With LDA, we obtain for LaNi3Cu2 (P6/mmm) (biaxially strained by +2.4% in the (0001) plane, cell otherwise fixed) a density of states within about 0.2 eV of the Fermi energy of 0.584 states/eV per atom. With PBEsol, we obtain for Cs2S (Fm-3m) a computed electronic band gap of 2.03 eV. Calculations on MgAg2SiSe4 (I-4) (using the MgAg2SiS4 cell parameters) with HSE06 yield a computed electronic band gap of 2.70 eV. With PBEsol, we obtain for Na2ScAsS4 (P2/m) (using the Na2ScSbS4 cell parameters) a lowest zone-centre optic mode frequency (negative when imaginary) of -82.68 1/cm, a direction-averaged optical dielectric constant of 8.338 and a static refractive index n(0) averaged over directions of 2.888.